Computed values

At the r²SCAN+D3(BJ) level, Sn2S2SeTe (P3m1) (-1% uniaxial strain along [1-100]) shows a density of states within about 0.2 eV of the Fermi energy of 0.186 states/eV per atom, an elastic strain energy of 0.593 meV atom⁻¹ and a stress along the uniaxial loading direction (positive for tension) of -0.816 GPa.
According to DFT (r2SCAN), TiPd (P4/nmm) (on the lattice of TiAg) has a density of states within about 0.2 eV of the Fermi energy of 0.911 states/eV per atom, an average v_F of 2.834 10⁵ m/s, a direction-averaged ω_p of 4.163 eV, a basal-plane Drude plasma energy ħω_p of 4.439 eV, a c-axis Drude plasma frequency of 3.550 eV and a bulk resistivity × MFP, directional mean of 11.77 10⁻¹⁶ Ω m².